{"formula": "Ba2H2BrCl3", "sg": "Pm", "xc": "HSE", "remark": "doubtful: it includes the strain energy of another functional's geometry", "energy of mixing from BaHBr2 and BaHCl2 in the P2/m structure [meV/atom]": 6.994}